Calculations on MgZrCoIn (P4/nmm) with r²SCAN yield a calculated E_gap of 0.00 eV.
With optB86b-vdW, we obtain for monoclinic Fe5Si (C2/m) (moments aligned ferromagnetically) a DOS within ~0.2 eV of EF of 0.838 states/eV per atom, a spin polarization near the Fermi level of 2.09 % and a highest spin moment of any atom of 2.282 μB.